Simulation summary

Task: estimate the ωB97M-V//ωB97X-D3(BJ) result for the gas-phase dissociation TiCpMe → TiCp + CH3 (remark: not checked against measurements; a ground state's spin is unsure).
Answer: energy required to break the bond at T = 0 K 3.05 eV

Task: estimate the DFT-PBEsol result for Ir(243) (Fm-3m) (unreconstructed, vicinal to (111)) (remark: not checked against measurements).
Answer: surface energy σ 3.14 J/m^2

Q: What does LAK on r²SCAN geometries give for a Zn atom (bonded to 4 O; to 5 O without the defect; 2.54 Å from the defect) at interstitial H (charge -1; as a hydroxyl; nearest metals Zn at 2.5 Å, Zn at 2.5 Å, Zn at 2.6 Å, Ga at 2.7 Å and In at 2.8 Å) in amorphous In-Ga-Zn oxide (In:Ga:Zn = 1:1:2) (remark: such values missed their lab check; a learned potential made the glass; metals trap two of the electrons, and in HSE06 such forms are almost never as stable as charge +1; includes a lasting rearrangement of the glass; the sign means little, as η is near 1)?
A: The ⁶⁷Zn NMR quadrupolar coupling parameter C_Q is -18.7 MHz.

Task: estimate the ωB97X-D3(BJ) result for gaseous NbCl2⁺ (triplet, cation of: niobium dichloride).
Answer: zero-point vibrational energy (ZPVE) 0.066 eV